Simulation summary

compound  symmetry  case  method  remark  As 3d core-level shift (CLS) referenced to the ideal bulk crystal [eV]  initial-state contribution to the As 3d core-level shift relative to the perfect crystal [eV]  core-hole screening component of the arsenic 3d XPS chemical shift vs. the defect-free crystal [eV]
zinc-blende gallium(III) arsenide  F-43m  V_Ga-Si_Ga associate, charge -2, atom: As with 1 Si at 2.36 Å and 2 Ga at 2.46 Å, 2.3 Å from the defect  r2SCAN ΔSCF  such values missed their lab check; one k-point can split like atoms by about 0.3 eV  -0.71  -0.73  0.02